Li2CoSi3 [P63/mmc] by r2SCAN => net magnetic moment 0.0 μB/atom
ordered Rb0.5Li0.5LuO2 [R3m] by r2SCAN => net magnetic moment 0.0 μB/atom
UNpF9 [P422] by r2SCAN => net magnetic moment 0.4 μB/atom
Ti2RuOs3Ge2 [Cmmm] by r2SCAN => net magnetic moment 0.0 μB/atom
MoF5 (molybdenum pentafluoride) [C2/m] by r²SCAN+U => net magnetic moment 0.0 μB/atom
La6MgInC2 [P4/mmm] by r²SCAN+rVV10 => net magnetic moment 0.1 μB/atom
Mg4Ni3O8 [I4/mmm] by r2SCAN => net magnetic moment 0.0 μB/atom
MnPd3 [P63/mmc] by PBE => net magnetic moment 0.0 μB/atom